Simulation summary

## hydroxylated monoclinic HfO2(-111) (2.3 terminal and 2.3 bridging OH per nm²) with 6.1 HCl per nm² added, recoil ejection of HCl from the surface, 0 K, 1.31 nm² cell, kick of HCl as one unit along the outward surface normal, not covalently bound, Cl outermost
DFT (r2SCAN) results
remark: on a coarse k-mesh that may miss the band edges
computed band gap of the slab (before the kick): 4.55 eV